Task: estimate the r2SCAN result for cubic Ba2HfTcO6 in Fm-3m, cubic.
Answer: nearest neighbours (Tc–O) 2.03 Å, nearest neighbours (Hf–O) 2.08 Å and nearest neighbours (Ba–O) 2.90 Å

Q: What does r2SCAN give for tetragonal LaMg4Ag5 in P4/mmm, tetragonal?
A: The nearest neighbours (Mg–Ag) is 2.84 Å and the nearest neighbours (La–Ag) is 3.31 Å.

Q: What does r2SCAN give for tetragonal Ca5Au2Ge in I4/mcm, tetragonal?
A: The nearest neighbours (Au–Au) is 2.75 Å, the nearest neighbours (Ca–Au) is 3.05 Å and the nearest neighbours (Ca–Ge) is 3.26 Å.

Q: What does r2SCAN+U give for monoclinic K2NaUCl6 in P21/c, monoclinic?
A: The nearest neighbours (U–Cl) is 2.76 Å, the nearest neighbours (Na–Cl) is 2.80 Å and the nearest neighbours (K–Cl) is 3.14 Å.

Q: What does r2SCAN+rVV10 give for monoclinic CsYGeSe3 in P21/m, monoclinic?
A: The nearest neighbours (Ge–Se) is 2.44 Å, the nearest neighbours (Y–Se) is 2.82 Å and the nearest neighbours (Cs–Se) is 3.59 Å.

Q: What does r2SCAN+rVV10 give for rhombohedral La8NTe3S3 in R-3m, rhombohedral?
A: The nearest neighbours (La–N) is 2.63 Å, the nearest neighbours (La–S) is 2.88 Å and the nearest neighbours (La–Te) is 3.22 Å.

Task: estimate the r2SCAN result for orthorhombic RhPt3Sn in Cmcm, orthorhombic.
Answer: nearest neighbours (Pt–Sn) 2.76 Å, nearest neighbours (Pt–Pt) 2.79 Å and nearest neighbours (Rh–Pt) 2.80 Å

Task: estimate the r2SCAN+rVV10 result for C16H11ClN2O4 in P-1.
Answer: nearest neighbours (H–O) 1.04 Å, nearest neighbours (C–H) 1.08 Å, nearest neighbours (C–O) 1.22 Å, nearest neighbours (O–N) 1.23 Å, nearest neighbours (C–N) 1.32 Å and nearest neighbours (C–C) 1.37 Å

Q: What does r2SCAN give for cubic MgNi4Ag in F-43m, cubic?
A: The nearest neighbours (Ni–Ni) is 2.38 Å, the nearest neighbours (Mg–Ni) is 2.79 Å and the nearest neighbours (Ni–Ag) is 2.79 Å.

Task: estimate the r2SCAN+U+rVV10 result for monoclinic MnGa2Br8 in C2/m, monoclinic.
Answer: nearest neighbours (Ga–Br) 2.28 Å and nearest neighbours (Mn–Br) 2.68 Å

Q: What does r2SCAN+U give for rhombohedral NiCo2AsO6 in R3, rhombohedral?
A: The nearest neighbours (As–O) is 1.84 Å, the nearest neighbours (Co–O) is 1.91 Å and the nearest neighbours (Ni–O) is 1.99 Å.

Task: estimate the r2SCAN+rVV10 result for rhombohedral Rb3U3VS8 in R-3m, rhombohedral.
Answer: nearest neighbours (V–S) 2.61 Å, nearest neighbours (U–S) 2.73 Å and nearest neighbours (Rb–S) 3.28 Å

Task: estimate the r2SCAN result for rhombohedral La3MgNi8 in R3m, rhombohedral.
Answer: nearest neighbours (Ni–Ni) 2.48 Å, nearest neighbours (La–Ni) 2.86 Å and nearest neighbours (Mg–Ni) 2.88 Å

Q: What does r2SCAN+U give for Sr2BiFeO6 in I4/m?
A: The nearest neighbours (Fe–O) is 2.00 Å, the nearest neighbours (Bi–O) is 2.09 Å and the nearest neighbours (Sr–O) is 2.60 Å.

Task: estimate the r2SCAN result for LiIr3 in Imm2.
Answer: nearest neighbours (Li–Ir) 2.58 Å

Task: estimate the r2SCAN result for tetragonal BaCuAgGe2 in I-4m2, tetragonal.
Answer: nearest neighbours (Ge–Ge) 2.60 Å, nearest neighbours (Ag–Ge) 2.62 Å, nearest neighbours (Cu–Ge) 2.62 Å and nearest neighbours (Ba–Ge) 3.46 Å